compound  symmetry  case  theory  cleavage energy Ecl [J m⁻²]
In2Ga6Se7S  Cm  sheet, 2 layers  PET-OMat-S+D3(BJ) (machine-learned potential)  0.29